Computed values

MACE-MPA-0 (machine-learned potential) predicts that BaMgAu2Ga2 (#164) has a polycrystalline shear modulus in the Voigt-Reuss-Hill approximation of 23.75 GPa, an E_Hill of 62.10 GPa, a C11 of 103.5 GPa, a C12 of 51.65 GPa, a C13 of 29.75 GPa and a C33 of 70.69 GPa.
MACE-MPA-0 (machine-learned potential) predicts that Ga3AlP3N (Pm) has a polycrystalline shear modulus in the Voigt-Reuss-Hill approximation of 42.38 GPa, an E_Hill of 108.0 GPa, a highest Γ-point phonon frequency of the simulation cell of 441.2 cm-1, an energy relative to the composition-weighted average of Ga3AlP4 and Ga3AlN4 in their Pm forms of 118.5 meV per atom, a Poisson's ratio from the Hill-averaged bulk and shear moduli of 0.274 and an empirically predicted hardness HV of 6.400 GPa.
PET-MAD-S 1.6 (machine-learned potential) predicts that TiSn3S6Se2 (#166) (remark: without LO-TO splitting) has a highest optical phonon frequency at Γ of 338 cm-1.
rVV10 predicts that NbTaS3Te (P3m1) (remark: without LO-TO splitting) has a highest optical phonon frequency at Γ of 361 cm-1.